DFT results

Formula & System & Functional & Remark & Absolute value of the vacuum-level discontinuity across the film [eV] \\
\hline
a free-standing (010) film of 5 cation layers cut from polar orthorhombic (Pca21) ZrO2 & polar axis c, bare & r2SCAN on r2SCAN+rVV10 geometries & not checked against measurements; it may have no barrier to the lower form; only metastable & 0.13 \\